DFT results

Hf5 Zn3 (P4/mmm, no. 123); r²SCAN; elastic shear modulus: 59 GPa; elastic modulus: 152 GPa